Mo1 W1 (Cmmm, No. 65) (strained +1.5% in shear between [100] and [001]) was studied in EAM (force field), where its energy relative to the unstrained cell equals 1.480 meV/atom and its shear stress equals 1.996 GPa.